Calculations on NaGaTe₂ (space group I-42d, No. 122) with DD-r²SCANH with spin-orbit coupling yield a calculated band gap of 2.6 eV.
Calculations on ZnB₆N₆ (space group P-62m, No. 189) with HSE06 yield a calculated band gap of 1.3 eV.
With r2SCAN, we obtain for La₄FeIr₅ (space group Pmna, No. 53) a calculated band gap of 0.0 eV.
Calculations on CsAgUTeS₂ (space group Cmcm, No. 63) with HSE06 yield a calculated band gap of 1.4 eV.
With HSE06, we obtain for Zn2SiO4 (space group I-42d) a calculated band gap of 4.8 eV. Measurements on Zn2SiO4 (willemite, R-3) find a band gap of 5.4 eV.
With HSE06, we obtain for MgCdS₂ (space group Pna2₁, No. 33) a calculated band gap of 3.3 eV.
With PBEsol, we obtain for NaZr8In4Al2N4 (space group Pmm2) a calculated band gap of 0.0 eV.
Calculations on CaBiO₂Cl (space group I4mm, No. 107) with HSE06 yield a calculated band gap of 3.4 eV.
Calculations on NaBa₃₁Ti₇PN₃₂ (space group P1, No. 1) with r²SCANh yield a calculated band gap of 1.8 eV.
With HSE06, we obtain for BaZrP₂ (space group Pmmn, No. 59) a calculated band gap of 0.0 eV.
Calculations on SrCa₃Se₄ (space group R-3m, No. 166) with r²SCAN+rVV10 yield a calculated band gap of 2.4 eV.
Calculations on GdSc₁₅O₂₄ (space group Pm, No. 6) with HSE06 yield a calculated band gap of 5.8 eV.
Calculations on Cu₇HfTa₇TcN₁₆ (space group C2/m, No. 12) with HSE06 yield a calculated band gap of 1.2 eV.
Calculations on Zn₄In₃Al₃Sb₂N₁₂ (space group P1, No. 1) with G0W0 with spin-orbit coupling yield a calculated band gap of 2.1 eV.
With r2SCAN, we obtain for MgGaAlSnO6 (space group Pna21) a calculated band gap of 3.5 eV.
Calculations on GdRhTiO₅ (space group Pbam, No. 55) with r²SCAN+U yield a calculated band gap of 1.5 eV.
With r²SCAN+rVV10, we obtain for Sr3BSbN2 (space group P212121) a calculated band gap of 1.0 eV.
With r2SCAN, we obtain for K4IrO5 (space group I4) a calculated band gap of 1.1 eV.
Calculations on Sc₂CS (space group R-3m, No. 166) with r2SCAN yield a calculated band gap of 0.0 eV.
Calculations on Rb₂NiAs₂ (space group Cmcm, No. 63) with HSE06 yield a calculated band gap of 1.6 eV.
With r2SCAN, we obtain for K₂Ti₃O₇ (space group P2₁/m, No. 11) a calculated band gap of 3.5 eV.
Calculations on RbTaTeO₆ (space group Imma, No. 74) with HSE06 yield a calculated band gap of 4.1 eV.
Calculations on Ba₄Zn₅As₄O₃ (space group I-4m2, No. 119) with HSE06 yield a calculated band gap of 0.9 eV.
Calculations on Na₂NbSbO₆ (space group R-3, No. 148) with HSE06 yield a calculated band gap of 4.4 eV.